Simulation summary

Formula, Space group, Case, Functional, Cell volume per atom [Å³ per atom]
IrCo₃, "R-3m, rhombohedral", -, DFT-PBEsol, 11.6
ZrSi2O6, C222, -3% uniaxial strain along [010], DFT-PBEsol, 17.0
La₂Se₂HI, "Pmm2, orthorhombic", -, MACE-MPA-0+D3(BJ) (machine-learned potential), 27.5
Mn₂Ni₄MgSi, "R-3m, rhombohedral", -, SevenNet-l3i5 (machine-learned potential), 12.1